Calculated properties

At the PBE0-D3(BJ) level, gaseous Ba(dmae)2 (dmae: 2-dimethylaminoethoxo) shows a central-atom-to-ligand Ba-O distance of 2.341 Å, a central-atom-to-ligand Ba-N distance of 2.878 Å, an IAO partial charge of the central Ba atom of 1.88 e and a QTAIM charge on the central Ba of 1.55 e.

According to ωB97X-D3(BJ), gaseous Ba(OH)⁻ (singlet, anion of: hydroxobarium) has a Ba–O distance of 2.252 Å.